At the r2SCAN, Reuss's bound at 300 K level, Al₂ZrO₅ (space group Pmmn, #59) shows a Reuss bulk modulus at 300 K by r2SCAN of 149.5 GPa.